## dried amorphous SiO₂ substrate with exposed, strained silicon sites and 1.4 × 10¹⁴ free OH groups per cm², O atom (bonded to C, and to Si of the surface) of intact adsorbed butanal, adsorbed at an areal density of 0.69/nm²
PBEsol ΔSCF on r2SCAN+rVV10 geometries results
remark: not checked against measurements; one small patch, and a learned potential made the glass; the surface is metastable, as it has a lower form; at best metastable, as a reacted form is lower; less sure, as electrons probably drifted into a level that the hole pulls down
core-level O 1s binding-energy shift (relative to O bonded to C in gaseous butanal): 2.26 eV